Hf2Al in P63/mmc
functional: PBEsol
computed band gap: 0.00 eV

HgZn2S3 in Cmc21, #36, (110) surface, 7.6 Å thick
functional: HSE06
computed band gap: 2.82 eV

Hf3Ir2RhAl3 in P-62m, #189
functional: HSE06
computed band gap: 0.00 eV

TlAt in Fm-3m, (001) surface, 10.5 Å film
functional: PBEsol+SOC
computed band gap: 0.88 eV